Simulation summary

Q: What does MACE-MPA-0 (machine-learned potential) give for NiRuSi2 in Pmn21?
A: The bulk modulus is 190 GPa.

Q: What does DFT (r2SCAN) give for CaMg3Te8 in R-3?
A: The energy of formation is -0.83 eV/atom.